First-principles data

| Compound | Case | Functional | Remark | ¹⁷O NMR quadrupolar coupling parameter C_Q [MHz] | ηQ |
|---|---|---|---|---|---|
| a-InGaZnO₄ at a low density of 5.24 g/cm³ | O atom (bonded to 1 Ga and 3 Zn; 2.78 Å from the defect) at an O vacancy (charge 0; the missing O was bonded to 1 Ga and 2 Zn; nearest metals Ga at 1.6 Å, Zn at 1.7 Å, Zn at 2.1 Å, Zn at 2.9 Å and Ga at 3.0 Å) | DFT-r2SCAN | such values missed their lab check; a learned potential made the glass; includes a lasting rearrangement of the glass | 3.40 | 0.89 |